First-principles data

| Formula | Space group | Functional | Average volume per atom [Å³/atom] |
|---|---|---|---|
| K4NaAgCl6 | Cmmm | GGA-PBE | 29.2 |